compound	symmetry	method	result
AuTiF₆	P1̄	r²SCAN+U+rVV10	gold 5d occupation number per atom 9.1; gold 5d band centre (filled states only, valence band top at zero) -1.98 eV; titanium 3d occupation number per atom 1.7; titanium 3d band centre (filled states only, valence band top at zero) -4.60 eV; fluorine 2p occupation number per atom 5.5; fluorine 2p band centre (filled states only, valence band top at zero) -3.76 eV
C₁₀H₆Br₂Cl₂CuF₂N₂	P2₁/c	r²SCAN+rVV10	fluorine 2p occupation number per atom 5.2; fluorine 2p band centre (filled states only, valence band top at zero) -6.53 eV
bcc Tb	-	r²SCAN	terbium 5d occupation number per atom 2.1; centre of gravity of the occupied Tb 5d states with respect to the Fermi energy -1.06 eV
SmPt₃B	P4mm	r²SCAN	samarium 5d occupation number per atom 2.0; centre of gravity of the occupied Sm 5d states with respect to the Fermi energy -3.79 eV; platinum 5d occupation number per atom 8.9; centre of gravity of the occupied Pt 5d states with respect to the Fermi energy -3.86 eV; boron 2p occupation number per atom 2.5; centre of gravity of the occupied B 2p states with respect to the Fermi energy -4.75 eV
SrSeO₄	I4₁/a	r²SCAN	selenium 4p occupation number per atom 1.4; selenium 4p band centre (filled states only, valence band top at zero) -5.17 eV; oxygen 2p occupation number per atom 5.0; oxygen 2p band centre (filled states only, valence band top at zero) -1.99 eV
Sr₃SnN	P1̄	r²SCAN+rVV10	tin 5s occupation number per atom 1.6; tin 5s band centre (filled states only, valence band top at zero) -6.75 eV; tin 5p occupation number per atom 4.0; tin 5p band centre (filled states only, valence band top at zero) -1.34 eV; nitrogen 2p occupation number per atom 4.8; nitrogen 2p band centre (filled states only, valence band top at zero) -1.72 eV
Mg₄Ag₅Ga₂	P2/m	r²SCAN	silver 4d occupation number per atom 9.9; centre of gravity of the occupied Ag 4d states with respect to the Fermi energy -5.25 eV; gallium 4s occupation number per atom 1.4; centre of gravity of the occupied Ga 4s states with respect to the Fermi energy -6.59 eV; gallium 4p occupation number per atom 3.0; centre of gravity of the occupied Ga 4p states with respect to the Fermi energy -3.44 eV
Y₄MgMn₃O₁₂	P1̄	r²SCAN+U	yttrium 4d occupation number per atom 1.2; yttrium 4d band centre (filled states only, valence band top at zero) -4.35 eV; manganese 3d occupation number per atom 4.9; manganese 3d band centre (filled states only, valence band top at zero) -4.57 eV; oxygen 2p occupation number per atom 5.0; oxygen 2p band centre (filled states only, valence band top at zero) -3.83 eV
ScPS	P4/nmm	r²SCAN	scandium 3d occupation number per atom 1.8; phosphorus 3p occupation number per atom 3.5; sulfur 3p occupation number per atom 4.7; centre of gravity of the occupied S 3p states with respect to the Fermi energy -3.05 eV
MgRhTeO6	P-31c	r²SCAN	oxygen 2p occupation number per atom 5.0; centre of gravity of the occupied O 2p states with respect to the Fermi energy -3.66 eV
SrAg₂SiSe₄	I222	r²SCAN+rVV10	silver 4d occupation number per atom 9.8; silver 4d band centre (filled states only, valence band top at zero) -4.66 eV; silicon 3p occupation number per atom 2.3; selenium 4p occupation number per atom 4.8; selenium 4p band centre (filled states only, valence band top at zero) -3.94 eV
ordered Zr₁.₅Ti₀.₅Bi	Immm	r²SCAN	zirconium 4d occupation number per atom 3.2; centre of gravity of the occupied Zr 4d states with respect to the Fermi energy -1.81 eV; titanium 3d occupation number per atom 2.9; centre of gravity of the occupied Ti 3d states with respect to the Fermi energy -1.39 eV; bismuth 6s occupation number per atom 1.6; centre of gravity of the occupied Bi 6s states with respect to the Fermi energy -11.99 eV